Task: estimate the optB88-vdW//rev-vdW-DF2 result for the reaction 1/2 [Cu(Me-amd)]2(g) → Cu(s) + CH3NCCH2(g) + HCN(g) + 3/2 H2(g) (Me-amd: N,N'-dimethylacetamidinate) (remark: this method missed its lab check, putting depositions too far uphill).
Answer: electronic reaction energy 3.01 eV, reaction free energy with each gas at 1 bar (200 °C) 0.34 eV, reaction free energy with each gas at 1 bar (300 °C) -0.11 eV and reaction free energy with each gas at 1 bar (400 °C) -0.57 eV

Task: estimate the ωB97M-V//r²SCAN+rVV10 result for the ligand transfer F* + AlCl2(CH3) → Cl* + AlFCl(CH3), which hands Cl to a top Sc atom (originally bonded to 5 F) on (100) ScF3 at the fivefold site (A = 1.62 nm² per surface cell) (remark: r2SCAN+rVV10 missed its lab check on barriers; no saddle was found).
Answer: activation barrier (from the adsorbed state) 2.77 eV

Q: What does DFT (r2SCAN) give for substitutional C on an O site with added H near the amorphous Al2O3/amorphous InGaZn4O7 interface (depth in a-InGaZn4O7 = 6.6 Å, relative to interface 1) (remark: one site in one model; includes a wider rearrangement of the stack; not checked against measurements)?
A: The binding energy (positive if bound) relative to a free H atom (charge +3 before and after) is 3.36 eV.

Q: What does LAK on r²SCAN geometries give for a Zn atom (bonded to 5 O; 3.99 Å from the defect) at an O vacancy (charge +2; the missing O was bonded to 4 Zn; nearest metals Zn at 2.0 Å, Zn at 2.1 Å, Zn at 2.1 Å, Zn at 2.3 Å and Ga at 3.3 Å) in amorphous In-Ga-Zn-O (In:Ga:Zn = 5:1:6) (remark: such values missed their lab check; a learned potential made the glass; the sign means little, as η is near 1)?
A: The quadrupole coupling C_Q of ⁶⁷Zn is -20.5 MHz.

Task: estimate the DFT (r2SCAN) result for N diffusion along the coincidence interface of Mo(110) with TiN(001) (12:10 lattice match, 26.2° rotation, strains of -1.9% and -4.1% in TiN) (remark: this method missed its lab check; an idealized interface).
Answer: migration barrier of the interstitial N (along [-111]) 1.68 eV and migration barrier of the interstitial N (along [1-12]) 1.76 eV

Task: estimate the hybrid DFT (HSE06) result for a Zn–Zn defect pair (Zn_Ga–Zn_Ga) in cubic gallium monophosphide (charge -1, spin 1/2, about C2v symmetry, nucleus: P with 4 Ga at 2.35 to 2.37 Å, 3.84 Å from the atom with the most spin, mean of 4 alike) (remark: probably depends on the cell's size).
Answer: net spin on the atom (in its Voronoi cell) 0.018 electrons and net p spin on the atom (in its PAW sphere) 0.012 electrons

Q: What does DFT (r2SCAN) give for an O atom (bonded to 3 In and 1 Zn; 3.53 Å from the defect) at interstitial H (charge -1; as a hydroxyl; nearest metals In at 2.3 Å, Zn at 2.4 Å, In at 2.5 Å, In at 2.7 Å and In at 2.9 Å) in amorphous In-Ga-Zn-O (In:Ga:Zn = 10:1:1) (remark: not checked against measurements; a learned potential made the glass; it may ionize in a larger cell; metals trap two of the electrons, and in HSE06 such forms are almost never as stable as charge +1; includes a lasting rearrangement of the glass; without the cell's charged background, about 0.2 eV higher per unit of positive charge; with the core hole its sign may differ)?
A: The initial-state O 1s binding-energy shift (relative to its element's mean in the defect-free film) is 0.22 eV and the initial-state O 1s binding-energy shift (relative to the same atom without the defect) is -0.01 eV.

Q: What does optB86b-vdW on r²SCAN geometries give for silver impurity atoms dissolved in Al3Ni2 [P-3m1] (Δμ_i ≤ 0 and vacancy E_f ≥ 0 as the only bounds on the rich limits, no limits from other compounds) (remark: the same calculation in r2SCAN missed its lab check; this route is in doubt)?
A: The equilibrium activation energy of diffusion by Ni vacancies, from its most stable site (Ni-rich) is 5.55 eV, the equilibrium activation energy of diffusion by Al vacancies, from its most stable site (Ni-rich) is 2.55 eV, the equilibrium activation energy of diffusion by Ni vacancies, from its most stable site (Al-rich) is 2.92 eV and the equilibrium activation energy of diffusion by Al vacancies, from its most stable site (Al-rich) is 5.07 eV.